{"compound": "HfTeSe", "space_group": "No. 156", "method": "r2SCAN+rVV10", "mean net atomic charge of Hf from Bader analysis [e]": 1.94, "mean net atomic charge of Te from Bader analysis [e]": -0.87, "mean net atomic charge of Se from Bader analysis [e]": -1.08}
{"compound": "CsRb₂Bi", "space_group": "No. 225", "method": "r2SCAN+rVV10", "mean net atomic charge of Cs from Bader analysis [e]": 0.63, "mean net atomic charge of Rb from Bader analysis [e]": 0.66, "mean net atomic charge of Bi from Bader analysis [e]": -1.95}
{"compound": "La₂Mg₃Ru₂", "space_group": "No. 12", "method": "r2SCAN meta-GGA", "mean net atomic charge of La from Bader analysis [e]": 1.18, "mean net atomic charge of Mg from Bader analysis [e]": 0.98, "mean net atomic charge of Ru from Bader analysis [e]": -2.65}
{"compound": "LiAg₂AsSe₄", "space_group": "No. 82", "method": "r2SCAN+rVV10", "mean net atomic charge of Li from Bader analysis [e]": 0.87, "mean net atomic charge of Ag from Bader analysis [e]": 0.34, "mean net atomic charge of As from Bader analysis [e]": 0.68, "mean net atomic charge of Se from Bader analysis [e]": -0.56}
{"compound": "orthorhombic Sr₂Si", "space_group": "No. 62", "method": "r2SCAN meta-GGA", "mean net atomic charge of Sr from Bader analysis [e]": 1.26, "mean net atomic charge of Si from Bader analysis [e]": -2.53}
{"compound": "LaTiSbO₆", "space_group": "No. 33", "method": "r2SCAN meta-GGA", "mean net atomic charge of La from Bader analysis [e]": 2.24, "mean net atomic charge of Ti from Bader analysis [e]": 2.36, "mean net atomic charge of Sb from Bader analysis [e]": 3.09, "mean net atomic charge of O from Bader analysis [e]": -1.28}
{"compound": "LaY₂Ni₂", "space_group": "No. 15", "method": "r2SCAN meta-GGA", "mean net atomic charge of La from Bader analysis [e]": 0.71, "mean net atomic charge of Y from Bader analysis [e]": 1.34, "mean net atomic charge of Ni from Bader analysis [e]": -1.70}
{"compound": "NaCaBiBr6", "space_group": "P-31c", "method": "r2SCAN+rVV10", "mean net atomic charge of Na from Bader analysis [e]": 0.88, "mean net atomic charge of Ca from Bader analysis [e]": 1.56, "mean net atomic charge of Bi from Bader analysis [e]": 1.54, "mean net atomic charge of Br from Bader analysis [e]": -0.66}
{"compound": "Rb₂WBr₄F₂", "space_group": "No. 12", "method": "r2SCAN+U+rVV10", "mean net atomic charge of Rb from Bader analysis [e]": 0.87, "mean net atomic charge of W from Bader analysis [e]": 2.20, "mean net atomic charge of Br from Bader analysis [e]": -0.62, "mean net atomic charge of F from Bader analysis [e]": -0.74}
{"compound": "YMnAl₂", "space_group": "No. 63", "method": "r2SCAN meta-GGA", "mean net atomic charge of Y from Bader analysis [e]": 1.54, "mean net atomic charge of Mn from Bader analysis [e]": -0.96, "mean net atomic charge of Al from Bader analysis [e]": -0.29}
{"compound": "Hf₄C₂S", "space_group": "No. 166", "method": "r2SCAN meta-GGA", "mean net atomic charge of Hf from Bader analysis [e]": 1.48, "mean net atomic charge of C from Bader analysis [e]": -2.26, "mean net atomic charge of S from Bader analysis [e]": -1.39}
{"compound": "CH₆F₆N₃P", "space_group": "No. 166", "method": "r2SCAN+rVV10", "mean net atomic charge of C from Bader analysis [e]": 1.89, "mean net atomic charge of H from Bader analysis [e]": 0.49, "mean net atomic charge of P from Bader analysis [e]": 4.00, "mean net atomic charge of N from Bader analysis [e]": -1.29, "mean net atomic charge of F from Bader analysis [e]": -0.83}